| compound | space group | theory | Debye temperature ΘD from the average sound velocity [K] |
|---|---|---|---|
| orthorhombic LaGaOSe2 | No. 57 | MACE-MPA-0 (machine-learned potential) | 272.1 |